## Sc2InAlGa2N6 (Pm, no. 6)
HSE results
mean distance from Ga to its 6 nearest neighbours: 2.146 Å
mean distance from Al to its 6 nearest neighbours: 2.108 Å

## NbTaW2Si2 (Fmm2)
r²SCAN+SOC results
volume: 15.2 Å³ per atom

## Hf2SnS2Se4 (P3m1, no. 156)
HSE06+D3(BJ) results
calculated band gap: 0.94 eV

## V4Rh (I4/m)
SevenNet-l3i5 (machine-learned potential) results
elastic constant C44: 53.31 GPa
Poisson's ratio (Hill average): 0.397
longitudinal speed of sound in a polycrystal: 5.506 km/s
transverse speed of sound in a polycrystal: 2.278 km/s
elastic Debye temperature: 321.4 K

## Ca2SeF2 (I4/mmm, no. 139)
r²SCAN results
hole mass (harmonic mean over directions): 0.714 m_e

## BaCaMo4O8 (Amm2, no. 38)
PET-OMat-S (machine-learned potential) results
remark: doubtful: it relaxed to a cell whose proportions differ from the given one's by over 8%
bulk modulus: 133 GPa

## In5Ga2P7 (I-4m2, no. 119), at the lattice parameters of In5Ga2As7
AK13 results
calculated band gap: 1.13 eV

## FrAuSe (Cmcm), on the lattice of FrAuS
LDA results
calculated smallest direct gap: 0.943 eV

## B3PAsSb (Cm)
r²SCAN results
bulk modulus: 135 GPa

## ZrMoN (P4/nmm, no. 129)
BLYP results
energy of formation: -1.13 eV per atom

## Ta4NbW (C2/m, no. 12)
rev-vdW-DF2 results
volume: 17.6 Å³ per atom

## MgSnF6 (Fm-3m, no. 225)
GGA-PBEsol results
lowest optical phonon at the zone centre (negative if imaginary): -43.18 cm⁻¹
mean electronic relative permittivity: 1.970
long-wavelength refractive index (mean over directions): 1.403
birefringence (extraordinary less ordinary index): 0.000

## RbCdInCl6 (P312, no. 149)
r²SCAN+D3(BJ)-ATM results
volume: 30.9 Å³ per atom

## L12 PtNi3, +1.5% (001) biaxial strain
r²SCAN+rVV10 results
density of states within about 0.2 eV of the Fermi level: 1.228 states/eV per atom
mean Fermi velocity: 2.973 10⁵ m/s
spin polarisation near the Fermi level: -74.58 %
largest spin moment on one atom: 0.888 μB
energy relative to the unstrained cell: 4.981 meV/atom
mean in-plane stress, positive in tension: 4.257 GPa

## Na4RaP2 (R-3m), -1% uniaxial strain along [1-100]
GGA-PBEsol results
calculated band gap: 0.70 eV

## Zr3CN2 (P-3m1, no. 164)
RPA@r²SCAN results
energy of formation: -1.60 eV per atom

## Ga2NAs (R3m, no. 160), at 3 GPa
GGA-PBEsol results
remark: doubtful: two programs disagree under PBEsol
resistivity times mean free path, ρλ (along c): 96.50 10⁻¹⁶ Ω m²

## Ca2HgF6 (Immm, no. 71), -1.2% (001) biaxial strain
r²SCAN results
volume: 13.6 Å³ per atom

## La2PtSe (P4/mmm, no. 123)
HSE results
remark: without LO-TO splitting
top optical phonon: 178 cm⁻¹

## VRuIrGa (F-43m, no. 216), at 3 GPa
v2-sregTM results
density of states within about 0.2 eV of the Fermi level: 0.724 states/eV per atom
mean Fermi velocity: 1.688 10⁵ m/s
spin polarisation near the Fermi level: 94.29 %
largest spin moment on one atom: 0.950 μB

## WS2O (P6/mmm, no. 191)
SOGGA results
volume: 22.5 Å³ per atom

## Be3Mg3S5Te (P3m1, no. 156)
r²SCAN results
calculated band gap: 2.18 eV

## NaIrS2 (P-3m1, no. 164)
PET-OMat-S (machine-learned potential) results
elastic constant C44: 23.29 GPa
Poisson's ratio (Hill average): 0.279
longitudinal speed of sound in a polycrystal: 4.385 km/s
transverse speed of sound in a polycrystal: 2.427 km/s
elastic Debye temperature: 304.8 K

## ZnCd4SSe4 (Imm2, no. 44), under +1.5% shear between [100] and [010]
mBJ results
calculated smallest direct gap: 2.040 eV